Calculated properties

Crystal	Symmetry	Theory	Elastic stiffness constant C44 [GPa]	VRH Poisson's ratio	Longitudinal sound velocity vl (polycrystalline) [km s⁻¹]	Transverse acoustic velocity vT in polycrystalline form [km s⁻¹]	θD from the mean sound velocity [K]
AuCu5	#189	EAM (force field)	19.16	0.396	3.600	1.492	215.0
ZrVCu2Sn4	P4mm	PET-OMat-S (machine-learned potential)	26.39	0.329	4.044	2.043	254.2
Ga2SbBi	P-4m2	PET-OMAD-S (machine-learned potential)	28.29	0.292	3.297	1.787	191.0
CdHgZn3S5	#160	MACE-MPA-0 (machine-learned potential)	18.00	0.334	4.252	2.123	250.6
NbFe2Al	#123	PET-OMat-S (machine-learned potential)	83.25	0.288	6.649	3.626	510.3
CaPd4In2Sn	R-3m	PET-OMat-S (machine-learned potential)	14.57	0.383	3.656	1.592	200.4
Rh3NiAl4	#123	SevenNet-0 (machine-learned potential)	52.13	0.405	5.491	2.193	312.8
Mn6In2N	P4/mmm	PET-OMat-S (machine-learned potential)	60.72	0.131	3.700	2.410	329.5
Sn7SSe5Te	#160	PET-OMAD-S (machine-learned potential)	43.96	0.311	3.709	1.941	216.8
Fe4Pd4Pt5	#87	EAM (force field)	96.24	0.370	4.625	2.101	295.3
TiAg2Al5	I4/mmm	MACE-MPA-0 (machine-learned potential)	44.54	0.295	5.357	2.887	380.4
WSn4C5	#156	PET-MAD-S 1.6 (machine-learned potential)	54.77	0.302	5.601	2.982	398.3